Formula; Space group; Case; Method; Atomic volume [A^3/atom]
GaGe3N5; Pm; no spin; r2SCAN meta-GGA; 12.1
TiMn2Rh; No. 63; -; r2SCAN meta-GGA; 14.5
TiNb2Al; No. 131; -; r2SCAN meta-GGA; 17.2
MgScZrN3; R3m; -; r2SCAN meta-GGA; 12.2
Sc3WN5; No. 62; -; r2SCAN meta-GGA; 11.9
ordered In0.125Ga0.875As; No. 216; -; HSE06 hybrid DFT; 23.6
K2Pt3TiI6Cl6; No. 12; -; r2SCAN meta-GGA; 32.2
Mn3Se2S; R-3m; -; r2SCAN+rVV10; 18.6